A neutral vacancy on the Cl sublattice (v_Cl) in trigonal CsInVCl6 [P312, no. 149] (27-atom simulation cell) was studied in WC (remark: not the ground state), where its net spin magnetic moment per cell equals 8 μ_B and its highest spin magnetic moment among all atomic sites equals 2.385 μ_B.

Within r2SCAN meta-GGA, a neutral vacancy on the La sublattice (V_La) (next to 4 Ge, 4 La, 8 Ni and 6 P) in tetragonal La2Ni4GeP3 [P4mm, no. 99] (30 atoms per supercell, pure elements as reference) is found to have a defect formation energy of 4.42 eV.

W on the Ti site (W_Ti) in ilmenite-type magnesium titanate (1 in every 8 substituted) was studied in r2SCAN meta-GGA, where its net spin magnetic moment per cell equals 2 μ_B.

Within HSE06 hybrid DFT, K2HgTe2 [C2/m] is found to have a calculated band-gap energy of 2.28 eV.

Within DFT (PBEsol), triclinic BiSbAsP [P1, no. 1] is found to have a V/N of 25.1 Å3/atom.

ZrTi2SnS8 [P3m1] was studied in r²SCAN+D3(BJ), where its a-axis length equals 3.547 angstrom and its unit-cell parameter c equals 23.44 angstrom.

cubic RhSn2(3 1 1) surface [Fm-3m, no. 225] (t_film = 11.4 Å) was studied in DFT (PBEsol), where its density of states within about 0.2 eV of the Fermi energy equals 0.486 states/eV per atom.

Hf on the Ca site (Hf_Ca) in triclinic CaGe2O5 [P-1, no. 2] (1 in every 4 substituted) was studied in DFT (PBEsol) (remark: doubtful: two programs disagree under PBEsol), where its substitution energy equals 1.46 eV.

A neutral vacancy on the Ta sublattice (V_Ta) in rhombohedral Ta2Mo3 [R-3m, no. 166] (35-atom simulation cell) was studied in r²SCAN+SOC, where its density of states within about 0.4 eV of the Fermi energy equals 0.616 states/eV per atom.

Within PET-OMat-S (machine-learned potential), the (010) surface of ZrMo3C2N2 [C2/m] (5.9 Å film) is found to have a surface energy σ of 1.88 J m⁻².

Within HISS, the (10-10) surface of HfAu2Al [P63/mmc] (11.4 Å film) is found to have a WF of 4.15 eV.

A neutral vacancy on the S sublattice (V_S) in monoclinic AgHS [C2/m, no. 12] (24-atom simulation cell) was studied in DFT (PBEsol), where its calculated maximum gap around the Fermi energy equals 1.045 eV and its calculated electronic gap between occupied and empty levels equals 1.045 eV.

Within DD-r²SCANH, hexagonal GeSi5 [P-6m2, no. 187] is found to have a calculated maximum gap around the Fermi energy of 0.947 eV and a calculated electronic gap between occupied and empty levels of 0.947 eV.

W on the Si site (W_Si) in 3C-silicon carbide [F-43m, no. 216] (1 in every 27 substituted) was studied in BLYP (remark: doubtful: the moment doesn't fit the electron count, so bands are partly filled on this k-mesh), where its net spin magnetic moment per cell equals 1.554 μ_B and its highest spin magnetic moment among all atomic sites equals 0.996 μ_B.

trigonal InSnSb [P3m1, no. 156] was studied in DFT (PBEsol), where its V/N equals 28.1 Å3/atom.

Within HSE06 hybrid DFT, Ga substituting for Al (next to 9 Al and 3 Mo) in MoAl5 [R-3c] (1 in 40) is found to have a substitution energy of 0.31 eV.